First-principles data

According to B3LYP-D4/C-PCM, the transition state in the aqueous cleavage of the Ge-Si bond of GeH2(SiH3)-SiH3 (a cluster model of SiGe) by HF (4 further explicit waters, etchant at 1 mol/L, direct path with no adduct; at this point: Ge-F forms, Ge-Si breaks and 4 H transfers) has a Ge-Si distance (bond to the leaving group) of 3.200 Å, a magnitude of the imaginary frequency of 971 cm-1, a Ge-F distance (forming bond) of 1.880 Å and an angle between the forming bond and the bond to the leaving group of 170 degrees.
At the B3LYP-D4/C-PCM level, the first intermediate in the aqueous cleavage of the Ge-Si bond of Ge(SiH3)(OH)F-SiH3 (a cluster model of SiGe) by F⁻ (3 further explicit waters, etchant at 1 mol/L, associative path; at this point: adduct) shows a Ge-Si distance (bond to the leaving group) of 2.395 Å.
At the B3LYP-D4/C-PCM level, the first intermediate in the aqueous cleavage of the Ge-Si bond of GeH(OH)2-SiH3 (a cluster model of SiGe) by F⁻ with NH4⁺ (3 further explicit waters, etchant at 1 mol/L, its parts already together, associative path; at this point: adduct) shows a Ge-Si distance (bond to the leaving group) of 2.389 Å, a Ge-F distance (new bond) of 2.117 Å and an angle between the new bond and the bond to the leaving group of 83 degrees.
At the B3LYP-D4/C-PCM level, the intermediate formed during Ge–Si scission of GeH2(SiH3)-SiH3 (SiGe model cluster) by OH⁻ in water (1 further explicit water, etchant at 1 mol/L, direct path with no adduct; at this point: with the bond broken and a new group on the center) shows a Ge-Si distance (bond to the leaving group) of 4.077 Å, a Ge-O distance (new bond) of 1.835 Å and an angle between the new bond and the bond to the leaving group of 53 degrees.